## YRh4Ga2Al [R-3m], neutral Al-on-Rh antisite (14-fold site), 32-atom cell, from the pure elements
r2SCAN+SOC results
remark: doubtful: it includes the strain energy of another functional's geometry
E$_{form}$: 1.40 eV

## ZrTa$_{3}$C$_{4}$ [Pmmm, No. 47], neutral vacant Ta site (site 1 of 2), 32-atom cell, from the pure elements
GGA-PBEsol results
remark: doubtful
E$_{form}$: 5.18 eV